DFT results

compound	theory	remark	result
tetragonal Mo5Si3(100)/cubic BaZrO3(100) stack	r2SCAN+rVV10 with HSE06 band edges	this method failed a lab check: a barrier's change between two metals on one substrate	electron barrier 1.22 eV; hole barrier 3.46 eV
I41/amd YSi2(001) on I-42d CuAlTe2(001)	r2SCAN+rVV10 with HSE06 band edges	this method failed a lab check: a barrier's change between two metals on one substrate	electron barrier 1.33 eV; hole barrier 0.782 eV
hexagonal Mg(0001)/grossite CaAl4O7(11-1) stack	r2SCAN+rVV10 with HSE06 band edges	this method failed a lab check: a barrier's change between two metals on one substrate	electron barrier 1.26 eV; hole barrier 4.62 eV
A15 Nb3Au(100)/tetragonal Ba4Sb2O(001) stack	r2SCAN+rVV10 with HSE06 band edges	this method failed a lab check: a barrier's change between two metals on one substrate	electron barrier 0.168 eV; hole barrier 0.788 eV
face-centered cubic Ac(100)/orthorhombic RuP2(101) stack	r2SCAN+rVV10 with HSE06 band edges	this method failed a lab check: a barrier's change between two metals on one substrate	electron barrier 0.423 eV; hole barrier 0.623 eV
Mo(110) in contact with Sr-terminated SrHfO3(010) (orthorhombic perovskite structure)	r2SCAN+rVV10 with HSE06 band edges	-	electron barrier 1.72 eV
PtGe/GaAs(001) interface	r2SCAN with HSE06 band edges	this method failed a lab check: a barrier's change between two contacts on one III–V crystal; this method failed a lab check: a barrier's change between two nitrides or other such compounds on Si or Ge	electron barrier 0.692 eV; hole barrier 0.534 eV
cubic YSe(100)/PbFCl-type NdSF(001) stack	r2SCAN+rVV10 with HSE06 band edges	this method failed a lab check: a barrier's change between two metals on one substrate; 4f levels left out	electron barrier -0.357 eV; hole barrier 2.41 eV